First-principles data

With r²SCAN+rVV10, we obtain for acetic acid (HAc) on a bare (100)-oriented TiC substrate (adsorbed without dissociation, 0.82/nm²) a Bader charge on the adsorbate (net, positive for electron loss) of -0.09 e and an adsorption-induced work function change of -0.58 eV.
With r2SCAN, we obtain for an O atom (bonded to 2 Ga and 1 Zn; 3.64 Å from the defect) at an O vacancy with one H 2.2 Å away (charge -1; as H on metal; the missing O was bonded to 3 Ga; the metals nearest to the vacant site are Ga at 1.6 Å, Ga at 1.6 Å, Ga at 2.5 Å, Ga at 3.2 Å and Ga at 3.3 Å) in amorphous In-Ga-Zn oxide (In:Ga:Zn = 1:3:2) (remark: not checked against measurements; a learned potential made the glass; metals trap two of the electrons, and in HSE06 such forms are almost never as stable as charge +1; without the cell's charged background, about 0.2 eV higher per unit of positive charge; with the core hole its sign may differ) an O 1s binding energy shift in the initial-state approximation, relative to the O mean in the pristine film of -0.20 eV and an initial-state contribution to the O 1s binding energy shift, referenced to the same atom with no defect present of -0.17 eV.
With ωB97X-D3(BJ), we obtain for the complex between the products Pt(CH3O)3F3 and HF of the gas-phase Pt(CH3O)2F4 + CH3OH protolysis (spin multiplicity 3) an entropy change from the isolated reactants at 298 K and 1 bar of -141.6 J/(mol K), a Hirshfeld charge of the first reactant fragment of -0.32 e and a sum of atomic spin populations over the first reactant of 1.13.
Calculations on Al(CH3CH(CH2)CH3)2(Cp)* → Al(CH3CH(CH2)CH3)2* + (Cp)* on the Al/Ru-terminated RuAl(110) surface with harmonic transition-state theory on RPBE//rev-vdW-DF2 yield a log10 of the site-normalized backward rate constant in s⁻¹ at unit coverages, 300 °C of 7.4 and a log10 of the reaction probability per incident gas molecule at 300 °C of -2.2.
Calculations on the reaction Si-CH3 + HBr → Si-Br + CH4 of one molecule with one Si-CH3 bond in porous organosilica glass (SiCOH) with Me/Si = 2/3 (simulation cell: Si27C18O45H54) (one representative 1.84 Å Si–C bond, first shell of attacked Si: 3 O + 1 C, of leaving C: 3 H + 1 Si at 110°, 111° and 111° from the bond, values at the reaction saddle point) with r²SCAN+rVV10 (remark: the glass is a bond-switching model) yield an imag. freq. (rest of host fixed) of 205 cm⁻¹, an interatomic distance from the attacked Si center to the leaving-group C of 2.23 Å, a distance between the attacked Si and the Br of the molecule of 2.91 Å, a separation between the incoming molecule's Br and the transferred H of 2.07 Å and a distance between the leaving C and the transferred H of 1.19 Å.
Calculations on As at the Ge position neighboring N at the O position (As_Ge–N_O) in argutite (GeO2) (charge +1, spin 1/2, about Cs symmetry, nucleus: O with 1 As at 1.86 Å and 2 Ge at 1.93 Å, 2.63 Å from the atom with the most spin, mean of 2 alike) with HSE06 yield a p contribution to the site's PAW-sphere spin magnetisation of 0.019 electrons.
Calculations on the reaction Si-Si + HBr → Si-Br + H-Si of one molecule with one Si-Si bond in hydrogenated amorphous silicon-carbon alloy (a-SiC:H) with 42 at.% H (model composition Si40C44H60) (at one 2.39 Å bond picked for a low transition state, for a low product and as typical, with the attacked Si bonded to 2 C and 2 Si, and the leaving Si to 1 H, 2 C and 1 Si at angles of 98°, 116° and 116° to the bond) with r²SCAN+rVV10 (remark: barely checked against measurements; the glass is a bond-switching model; probably about 0.2 eV too low, to judge by coupled cluster on molecules) yield an energy of the activated complex relative to the free gas and the bare glass of 1.25 eV and a transition-state energy above the molecule's lowest state beside the bond of 0.84 eV.
Calculations on solid Fe(C5H7O3)3 (C5H7O3 has SMILES COC(=O)C=C(C)[O-]) (molecular solid, P-1, 2 f.u. per primitive cell, assumed isostructural with the aluminum analogue) with rev-vdW-DF2 (remark: this method missed its lab check on differences between like compounds; this functional's sublimation energies depend on the pseudopotentials) yield an electronic sublimation energy (no vibrational corrections) of 141.3 kJ/mol, a molar sublimation enthalpy Δ_subH_m(298 K) of 136.7 kJ/mol, a cohesive energy of the crystal relative to unrelaxed molecules of 148.5 kJ/mol and an energy of the gas-phase optimised molecule relative to the isolated molecule in its crystal conformation of -7.1 kJ/mol.
With ωB97X-D3(BJ), we obtain for the reactant complex of the gas-phase ligand exchange Al(CH3)2Cl + Al(N(CH3)2)3 → Al(N(CH3)2)(CH3)2 + Al(N(CH3)2)2Cl (singlet) an entropy change from the isolated reactants at 298 K and 1 bar of -204.1 J/(mol K), a length of the additional Al–Al bond between the two reactants of 2.64 Å, a Mayer BO of the additional intermolecular Al-Al bond between the reactants of 0.17, a r_C–Al (extra reactant–reactant bond) of 2.13 Å, a bond order (Mayer) of the additional C···Al bonding interaction between the reactants of 0.67 and a Hirshfeld charge of the first reactant fragment of -0.05 e.
Calculations on the band of the skeletal bend at CH bonded to two C and Co (the higher in wavenumber of 2 such; 2 modes per cell) at the reacting site after the step aniline → NHPh* + H* (aniline dissociates at a bond to H) on Co(0001) (clean) (0.8 nm² supercell) with rev-vdW-DF2 (remark: such values missed their lab check in r2SCAN+rVV10; the product may have lower forms) yield an intensity-weighted band centre (harmonic) of 550 cm⁻¹.
Calculations on a C atom (bonded to 3 H and N; one of 8 alike) of intact adsorbed Ti(NMe2)4 on hydroxylated (-111) face of monoclinic-phase ZrO2 bearing 4.5 bridging OH groups per square nanometer (at a coverage of 0.75/nm²) with r²SCAN+rVV10 (remark: a bond of the surface opens) yield a min. C-H bond distance of 1.09 Å, a length of the longest carbon–hydrogen bond of 1.10 Å, a bond distance R(C–N) of 1.44 Å and a vertical position with respect to the top non-H surface atom prior to adsorption of 1.6 Å.
With r²SCAN+rVV10, we obtain for the etch step *OH + *OH → *O + H2O(g) (H2O forming from OH and a neighbouring OH; once the site has reacted with 2 HCl) on bare tetragonal SrTiO3(001), TiO2-ended (1.21 nm² cell) a TS Bader partial charge on the reacting H atom of 0.62 e.
Calculations on an In atom (neighbours O at 2.12, 2.14, 2.15 and 2.19 Å; H at 1.76 Å; nearest metal Ga at 3.15 Å; 1.76 Å from the defect) at interstitial H (charge -1; as H on metal; nearest metals In at 1.8 Å, Zn at 2.1 Å, Ga at 2.7 Å, Zn at 3.1 Å and Ga at 3.5 Å) in amorphous indium gallium zinc oxide with an atomic ratio of In:Ga:Zn = 3:2:1 with HSE06 ΔSCF on r²SCAN geometries (remark: not checked against measurements; a learned potential made the glass; usually not the lowest form at this charge; without the cell's charged background, about 0.2 eV higher per unit of positive charge) yield an E_B(In 3d) − ⟨E_B(In 3d, defect-free film)⟩ of -0.34 eV.
With r²SCAN-D4/SMD//B3LYP-D4, we obtain for wet-etch hydrolysis of the Si-O bond of Si(CF3)(OH)2-OSiH3 by water with H3PO4 as helper (cluster stand-in for a low-k film or silane monolayer) (microsolvated by 3 extra waters, 1 mol/L etchant, associative route, not the most favorable path found) (remark: this method missed its lab check) a largest free energy barrier at 25 °C measured from the reactants or any preceding minimum of 43.9 kJ/mol.
Calculations on La at the Al position neighboring Zn at the Al position (La_Al–Zn_Al) in sapphire (Al2O3) (charge 0, spin 1/2, about C1 symmetry, nucleus: O with 3 Al at 1.85 to 1.97 Å, with the most spin) with r²SCAN on HSE06 geometries (remark: in a test radical the isotropic part was over 25% off the all-electron value) yield a ¹⁷O A_iso of -86.2 MHz and a ¹⁷O dipolar hyperfine coupling T (A∥ = a_iso + 2T) of -81.8 MHz.
With rev-vdW-DF2, we obtain for an ordered monolayer of the carboxylic acid C7H5F9O2 (R-COOH → RCOO* + ½ H2, R = 1H,1H,2H,2H-perfluorohexyl) on bare Ir(111) (2.24 molecules per nm², 1 per cell) (remark: this kind of calculation missed its lab check) a monolayer thickness (top atom of the uncoated surface to top atom of the molecules, excluding H) of 8.4 Å.
Calculations on an N atom (in C5H9N2, which has no bond to the surface; bonded to 3 C; one of 2 alike) of reacted 1,3-dimethylimidazol-2-ylidene (turned into C5H9N2 (with H from the slab, with no bond to the surface)) on a-SiO2 with 2.1 OSiMe3/nm² and 2.1 OH/nm² (at a coverage of 0.69/nm²) with r²SCAN ΔSCF on r²SCAN+rVV10 geometries (remark: not checked against measurements; one small patch, and a learned potential made the glass; the surface is metastable, as it has a lower form; other products may be lower) yield a core-level N 1s binding-energy shift relative to N bonded to 3 C in gaseous IMe of 1.33 eV, an initial-state part of the N 1s shift (relative to N bonded to 3 C in gaseous IMe) of 2.13 eV and a final-state (screening) part of the N 1s shift (relative to N bonded to 3 C in gaseous IMe) of -0.80 eV.
Calculations on the gas-phase dissociative ionization e⁻ + SiF3(OtBu) → SiF2(OtBu)⁺ + F + 2 e⁻ with CCSD(T)//ωB97X-D3(BJ) (remark: not checked against measurements) yield a thermochemical threshold at 0 K of 14.54 eV.
Calculations on Cd-substituted perovskite SrZrO3 (1 Cd on Sr sites per 8 formula units) (stress-relaxed, space-group Pm, pseudocubic cell edges a ≤ b ≤ c) with r²SCAN+rVV10 (remark: not checked against measurements; includes local shifts around the defects) yield a mean polar off-centring of zirconium along the a axis of 0.013 Å, a mean Zr polar displacement along the b axis of 0.003 Å and a polar displacement parallel to c averaged over zirconium sites of 0.000 Å.
With RPBE//rev-vdW-DF2, we obtain for H2O(ads) → OH(ads) + H(ads) on Mo(110) at an I precoverage of 6.2 nm⁻² (1.12 nm² surface supercell) (remark: not checked against measurements) an energy change of the surface reaction, each species adsorbed on its own of -0.90 eV.
With r²SCAN+rVV10, we obtain for the etch step (*Ge)Ge(OH)3 + H2O(g) → *GeH + Ge(OH)4(g) (H2O breaking the last Ge-Ge back bond; once the site has reacted with 2 H2O) on (2×1)-reconstructed Ge(100) surface with each dimer atom capped by a single H (1.28 nm² supercell) a vibrational zero-point correction to ΔE‡ with respect to the pre-reaction adsorption complex of -0.01 eV, a ZPE correction to the transition-state energy relative to the separated reactants of 0.09 eV and a zero-point vibrational energy (ZPVE) correction to the pre-reaction adsorption energy of 0.09 eV.
Calculations on RhCl(PF3)2* → Rh(PF3)2* + Cl* on Rh(100) with harmonic transition-state theory on r²SCAN+rVV10//rev-vdW-DF2 (remark: the same calculation in rev-vdW-DF2 missed its lab check on barriers; a ligand is bound by another atom than usual; it probably has a faster way to split) yield a log10 of the site-normalized backward rate constant in s⁻¹ at unit coverages, 300 °C of 5.6.
With r²SCAN-D4//ωB97X-D3(BJ), we obtain for the vapor-phase conversion of SnHCl3 and SiH4 into SnH2Cl2 and SiH3Cl by exchange of ligands (remark: not checked against measurements) an enthalpy change from reactants to products at 298 K of -6.7 kJ/mol.
With r2SCAN, we obtain for an O atom (bonded to 2 In and 1 Ga; 3.13 Å from the defect) at interstitial H (charge +1; as a hydroxyl; nearest metals In at 2.6 Å, In at 2.6 Å, In at 2.6 Å, Zn at 2.7 Å and Zn at 3.0 Å) in InGaZnO4 quenched into the amorphous state at 3 K ps⁻¹ (remark: not checked against measurements; a learned potential made the glass; without the cell's charged background, about 0.2 eV higher per unit of positive charge; with the core hole its sign may differ) an O 1s binding energy shift in the initial-state approximation, relative to the O mean in the pristine film of 0.01 eV and an initial-state contribution to the O 1s binding energy shift, referenced to the same atom with no defect present of 0.24 eV.
Calculations on a bilayer of boron phosphide on MoSSe (Se-Mo-S from the bottom) with its upper layer shifted 1/6 of the cell's long diagonal from AbA Ab stacking (sites lettered from the bottom, anions in capitals, strained to a common lattice, AbA Bc is at 1/3) with r²SCAN+rVV10 (remark: not checked against measurements) yield an energy difference from the AbA Bc stacking of 27.99 meV per unit cell, a van der Waals gap (distance between facing atomic planes) of 3.555 Å and a potential step (top vacuum minus bottom vacuum) of -594.5 mV.
With r2SCAN, we obtain for Al at the In position neighboring N at the O position (Al_In–N_O) in bixbyite In2O3 (Ia-3) (charge 0, C1 symmetry, local vibrational mode: the 2nd highest of 3, in a phonon gap) a KE(defect Al)/KE(mode) of 0.18, a fractional contribution to the kinetic energy of the mode from one oxygen atom located 2.01 Å from the defect aluminum of 0.12, a fractional contribution to the kinetic energy of the mode from one oxygen atom located 1.97 Å from the defect aluminum of 0.12, a KE(defect N)/KE(mode) of 0.10, a fractional contribution to the kinetic energy of the mode from one indium atom located 2.22 Å from the defect nitrogen of 0.04 and a fractional contribution to the kinetic energy of the mode from one oxygen atom located 2.00 Å from the defect aluminum of 0.03.
Calculations on P at the Ga position (P_Ga) in luzonite Ga0.75Al0.25As (chemically ordered alloy) with r²SCAN with HSE06 band edges yield a highest stable defect charge state of 2 e.
With r²SCAN+rVV10, we obtain for an N atom (bonded to N, and to Ta of the surface) of intact adsorbed N2 on structurally distorted (100)-oriented cubic TaN with a bare surface (at a coverage of 0.65/nm²) (remark: the thin slab distorts; the surface is metastable, as it has a lower form) an interatomic distance between bonded N atoms of 1.20 Å, a bond length between adsorbate N and surface Ta of 2.17 Å and a vertical position with respect to the top non-H surface atom prior to adsorption of 1.6 Å.
With LAK on r²SCAN geometries, we obtain for an O atom (bonded to 3 In and 1 Ga at 1.89 to 2.65 Å) in a-In-Ga-O (cation ratio In:Ga = 2:1) (pristine, quenched model 8) (remark: such values missed their lab check; a learned potential made the glass) a C_Q (e²qQ/h) of ¹⁷O of 4.47 MHz.
Calculations on an O atom (neighbours Ga at 1.89 Å (which has 4 O), In at 2.21 Å (4 O), In at 2.30 Å (6 O), In at 2.35 Å (4 O); 2.48 Å from the defect) at an O vacancy holding two H (charge 0; as two H on metals; the missing O was bonded to 1 In and 2 Ga; nearest metals Ga at 2.0 Å, In at 2.1 Å, Ga at 2.5 Å, In at 3.0 Å and Ga at 3.4 Å) in amorphous indium gallium zinc oxide with an atomic ratio of In:Ga:Zn = 2:3:1 with HSE06 on r²SCAN geometries (remark: such values missed their lab check; a learned potential made the glass) yield a C_Q (e²qQ/h) of ¹⁷O of -1.94 MHz and an asymmetry parameter of the nuclear quadrupole interaction of 0.83.
Calculations on wurtzite AlN doped with Y (16.7% of all cation sites), with the dopants restricted to alternating c-planes (Al40Y8N48 cell relaxed to zero stress, spatially uniform P reversal passing through the layered hexagonal configuration) with r²SCAN+rVV10 yield a P_s along c (ΔP/2) of 121.6 μC/cm2, an average relative displacement of anions and cations on polarization reversal of 1.177 Å and an effective charge of an anion over its travel of -2.96 e.
Calculations on the reaction S(g) → S(surface) on pristine CoSi2(111) slab with Si-Co-Si trilayer termination after S adsorption at 8.2 per nm² (surface unit cell of 1.10 nm²) with r²SCAN+rVV10 (remark: not checked against measurements; a rebuilt layer, which a real surface needn't reach) yield a mean energy of reaction for building up this coverage from zero of -4.56 eV.